DFT results

Crystal & Space group & Theory & Bulk elastic modulus [GPa] \\
\hline
triclinic H2InCl5 & P1 & SevenNet-l3i5+D3(BJ) (machine-learned potential) & 6 \\